Computed values

formula	system	method	remark	¹¹⁵In NQCC (C_Q) [MHz]	asymmetry parameter of the nuclear quadrupole interaction
InGaZnO4 (amorphous)	In atom (with a share of the trapped electrons; neighbours O at 2.16, 2.16, 2.21 and 2.28 Å; nearest metal In at 3.07 Å; 2.03 Å from the defect) at an O vacancy (charge 0; the missing O was bonded to 3 In and 1 Ga; nearest metals In at 1.8 Å, In at 2.0 Å, In at 2.2 Å, Ga at 2.4 Å and Ga at 3.3 Å)	r2SCAN	such values missed their lab check, which had only other elements; a learned potential made the glass; the sign means little, as η is near 1	213	0.86